Computed values

According to DFT (r2SCAN), CaSeO3 in Pnma (evaluated at temperature T = 600 K) has a cubic forces at classical thermal displacements percent of harmonic of 23, a four phonon percent of heat carrying phonons scattering of 12 and a tunnelling percent of conductivity of 19.